Simulation summary

crystal & symmetry & system & method & remark & result \\
\hline
Mo(110), with half a layer of O in threefold hollows (2×1), after adsorbing 7.2 F per nm² & - & removal of one surface atom as MoOF4(g), 1.12 nm² cell & rev-vdW-DF2//r2SCAN+rVV10 & not checked against measurements; a rebuilt layer, which a real surface needn't reach; an upper bound & energy of removal at the most favourable site found, using surface ligands where any are needed 5.13 eV \\
amorphous InGaZnO₄ cooled from the melt at 270 K/ps & - & Zn atom (bonded to 3 O; to 4 O without the defect; 2.47 Å from the defect) at an O vacancy (charge 0; the missing O was bonded to 1 In, 1 Ga and 2 Zn; nearest metals Zn at 1.8 Å, Ga at 1.9 Å, In at 2.0 Å, Zn at 2.5 Å and Zn at 3.7 Å) & HSE06 on r2SCAN geometries & such values missed their lab check; a learned potential made the glass & nuclear quadrupole coupling constant C_Q of ⁶⁷Zn 43.4 MHz \\
a-SiO₂ slab with 4.1 surface OH per nm² & - & reaction O-H* + Mo(NtBu)2(NMe2)2 → O-Mo(NtBu)(NHtBu)(NMe2)2* (Mo(NtBu)2(NMe2)2 = bis(tert-butylimido)bis(dimethylamido)molybdenum), 1.45 nm² surface unit cell & r2SCAN+rVV10 & one patch of a glass that a learned potential made; the reference surface relaxed to a lower form; the slab has a lower form & q_Bader of the reacting O atom at the transition state -1.52 e; q_Bader of the reacting H atom at the transition state 0.59 e; q_Bader of the reacting Mo atom at the transition state 2.27 e; q_Bader of the reacting N atom at the transition state -1.20 e \\
gas-phase reaction ZrFCl3 → ZrFCl2 + Cl & - & - & a collision-limit estimate on ωB97M-V//PBE0-D3(BJ) & not checked against measurements & upper-limit estimate of log10(k∞ / s⁻¹) at T = 200 °C -35.6; upper-limit estimate of log10(k∞ / s⁻¹) at T = 300 °C -26.5; upper-limit estimate of log10(k∞ / s⁻¹) at T = 400 °C -20.0 \\
zircon-type hafnium(IV) silicate & - & (Va_O + Va_O) complex, charge 0, atom: Si with 2 O at 1.70 Å, 1.5 Å from the defect & r2SCAN & the vacancy's electrons may be shared out unevenly & ground-state partial charge on silicon from Bader analysis 0.86 e; shift in the QTAIM atomic charge of Si from its value in the defect-free crystal -2.33 e \\
β-Si3N4(0001) with 6.0 NH2 and 6.0 NH per nm² & - & reaction N-H* + ZrCp(NMe2)3 → N-Zr(C5H5)(NMe2)2* + HNMe2 (first ligand exchange), 1.50 nm² cell & HSE06-D3(BJ)//r2SCAN+rVV10 & not checked against measurements; includes a rearrangement after desorption & desorption energy of the gas-phase product -0.46 eV \\
elemental silicon & - & Zn_Si, charge -1, spin 1/2, about Cs symmetry, nucleus: Si with 4 Si at 2.35 to 2.36 Å, 5.98 Å from the atom with the most spin & r2SCAN on HSE06 geometries & - & Voronoi spin population of the atom 0.023 electrons \\
magnesium monoxide & - & Cᵢ, minimum-energy geometry along the jump path & HSE06 & the supercell may bias an open shell's anisotropy; not checked against measurements & algebraically smallest eigenvalue of Pij, the elastic dipole tensor, in the 0 charge state (positive if the crystal expands) 15.8 eV; intermediate eigenvalue of the elastic dipole tensor in charge state 0 (positive for lattice expansion) 15.8 eV; maximum eigenvalue of the elastic dipole tensor Pij for q = 0 (positive = expansive) 24.5 eV \\
decomposition of adsorbed Ru(CO)₃ to adsorbed Ru(CO)₂ and adsorbed CO on the Ru(10-11) surface & - & - & RPBE//rev-vdW-DF2 & this method puts whole depositions too far uphill; a ligand is bound by another atom than usual & ΔE_rxn (species adsorbed separately) -0.59 eV \\
hydrogen-passivated germanium (111) surface & - & reaction GeH3(g) + H* → GeH4(g) (abstraction by a radical) at a surface Ge atom, surface cell area 1.25 nm² & transition-state theory on rev-vdW-DF2//r2SCAN+rVV10 & r2SCAN+rVV10 missed its lab check on barriers & log10 r (r in s⁻¹ per free site), from the gas phase at 1 Torr and 300 °C 3.7; log10 r (r in s⁻¹ per free site), from the gas phase at 1 Torr and 400 °C 3.8; log10 r (r in s⁻¹ per free site), from the gas phase at 1 Torr and 500 °C 3.9 \\
bare CoSi2(111), ending in a Si-Co-Si trilayer & - & surface Co atom (bonded to H and 7 Si; 0.6 Å below the adsorbate-free surface's top heavy atom) beside reacted HBr (split into Br (on Co and Si) and H (on Co)), coverage 0.91 per nm² & PBEsol ΔSCF on r2SCAN+rVV10 geometries & its lab check passed, but had no case like this; other products may be lower & EB(Co 2p3/2) − EB(substrate Co 2p3/2) -0.01 eV \\
CoIn₃ & P4₂/mnm & DFT-r2SCAN optimised crystal structure & r2SCAN + Boltzmann transport with a constant relaxation time & this method missed its lab check on Hall coefficients for a constant mean free path; the mean Hall coefficient's sign depends on the scattering that is assumed & low-field ordinary Hall constant at 295 K for a field applied along the a direction (positive if hole-like) -0.001 ×10⁻¹⁰ m³/C; RH (ordinary, B → 0, B ∥ c, T = 295 K, negative if electron-like) -13.4 ×10⁻¹⁰ m³/C; ordinary ⟨RH⟩ (295 K, B → 0, orientation average) -4.48 ×10⁻¹⁰ m³/C \\
6-atom platinum nucleus on the clean AlN(10-10) surface & - & unreacted with the surface & rev-vdW-DF2 & the same calculation in r2SCAN+rVV10 missed its lab check; a larger cell may hold a lower, longer shape & energy of the heaped or upright form less the flat-lying form 0.18 eV \\
interstitial hydrogen at the (112)/[1-10] symmetric tilt boundary in MoSi₂ (C11b structure) & - & 0.82 nm² per solute atom & RPBE & not checked against measurements & Rice-Wang strengthening energy per solute atom (positive = strengthening, negative = embrittling), solute in its most stable site on either fracture surface -0.47 eV \\
gaseous HfF4 & - & name: hafnium tetrafluoride & ωB97X-D3(BJ) & - & vibrational zero-point energy 0.214 eV; lowest harmonic wavenumber ν̃_min 163 cm⁻¹; highest harmonic frequency 675 cm⁻¹ \\
a-Al₂O₃ slab with 7.2 surface OH per nm² & - & reaction O-H* + MoCl5 → O-MoCl4* + HCl at a full inhibitor layer of butyl(dimethylamino)dimethylsilane (bound by SiMe2(nBu)(NMe2) + H* → SiC6H15* + C2H7N; 2.7 per nm²), 1.11 nm² surface unit cell & r2SCAN+rVV10 & not checked against measurements; one patch of a glass that a learned potential made; the slab has a lower form & reaction energy to the fully separated products, referenced to the separated reactants 1.46 eV \\
gaseous PdH(acac) & - & name: (acetylacetonato)hydridopalladium & B2GP-PLYP-D3(BJ)//ωB97X-D3(BJ) & not checked against measurements & ionisation energy (vertical) 8.57 eV; AIE (cation rearranges) 6.66 eV; vertical electron affinity (VEA) 1.23 eV; electron affinity E(optimized neutral) − E(optimized anion) 1.62 eV; anion VDE 2.30 eV \\
dissociation of adsorbed SiH₃OC(CH₃)(CHC(CH₃)(O)) into acac* and SiH₃* on Ir(111) & - & acac: acetylacetonate & harmonic transition-state theory on optB88-vdW//rev-vdW-DF2 & the same calculation in rev-vdW-DF2 missed its lab check on barriers; a lower, chelated state may have been missed; the path may rise further; the barrier may be far too high, as the path may not begin at the reactant's lowest pose; it probably has a faster way to split; only an estimate, as no saddle converged; further bonds break past the saddle & log10 kf(200 °C) in s⁻¹ 7.3; log10 kf(300 °C) in s⁻¹ 8.4; log10 kf(400 °C) in s⁻¹ 9.2 \\
gallium zinc oxide (amorphous, 1 Ga per 1 Zn) & - & O atom (bonded to 2 Ga and 1 Zn at 1.80 to 1.93 Å), quenched structure 1, no defects & r2SCAN with semicore states & such values missed their lab check; a learned potential made the glass & oxygen-17 quadrupolar coupling C_Q 5.48 MHz \\
amorphous In-Ga-Zn-O (In:Ga:Zn = 4:1:1) & - & O atom (bonded to 2 In and 1 Ga; 3.75 Å from the defect) at interstitial H (charge -1; as a hydroxyl; nearest metals In at 2.4 Å, Zn at 2.5 Å, In at 2.5 Å, In at 2.8 Å and In at 2.9 Å) & LAK on r2SCAN geometries & such values missed their lab check; a learned potential made the glass; metals trap two of the electrons, and in HSE06 such forms are almost never as stable as charge +1; includes a lasting rearrangement of the glass & oxygen-17 quadrupolar coupling C_Q 4.97 MHz \\
borophosphosilicate glass (Si₂₈B₆P₄O₇₅, B:P:Si = 3:2:14) & - & reaction P-O + NH3 → P-NH2 + H-O of one molecule with one P-O bond, lowest located in a site search for this bond type & r2SCAN on r2SCAN+rVV10 geometries & barely checked against measurements; the glass is a bond-switching model; probably about 0.2 eV too low, to judge by coupled cluster on molecules & E(TS) − E(free molecule) − E(empty glass) 1.21 eV \\
monoclinic HfO₂(-111) with hydroxyl coverages of 2.3 OH/nm² (terminal) and 2.3 OH/nm² (bridging) & - & reaction O-H* + Si(nPr)(OMe)3 → O-Si(nPr)(OMe)2* + MeOH (first ligand exchange), surface cell area 1.31 nm² & transition-state theory on rev-vdW-DF2//r2SCAN+rVV10 & r2SCAN+rVV10 missed its lab check on barriers; a lower path may exist & base-10 logarithm of the rate constant (s⁻¹) at 100 °C, with the adsorbed state as the initial state 5.6; base-10 logarithm of the rate constant (s⁻¹) at 200 °C, with the adsorbed state as the initial state 7.2; base-10 logarithm of the rate constant (s⁻¹) at 300 °C, with the adsorbed state as the initial state 8.2; base-10 logarithm of the rate constant (s⁻¹) at 400 °C, with the adsorbed state as the initial state 9.0 \\
free pair of neutral sodium and rubidium atoms & - & lowest-energy spin-unrestricted solution found & scalar-relativistic ωB97M-V & unlike r2SCAN's & number of spin-up minus spin-down electrons with the atoms 0.3 Å apart 2; number of spin-up minus spin-down electrons with the atoms 0.35 Å apart 2; number of spin-up minus spin-down electrons with the atoms 0.4 Å apart 2; number of spin-up minus spin-down electrons with the atoms 0.45 Å apart 2; number of spin-up minus spin-down electrons with the atoms 0.5 Å apart 2; number of spin-up minus spin-down electrons with the atoms 0.6 Å apart 2 \\
pristine α-MoO₃(010) & - & ligand transfer O* + COF2 → O-COF* + F*, which hands F to a top Mo atom (originally bonded to 6 O), surface unit cell of 1.29 nm² & rev-vdW-DF2//r2SCAN+rVV10 & not checked against measurements; the slab may be too thin & E(TS) − E(adsorbed state) 1.45 eV; ETS − E_separated reactants 1.27 eV; reverse reaction barrier 1.01 eV; overall energy barrier (largest energy rise from any state to any later state) 1.45 eV \\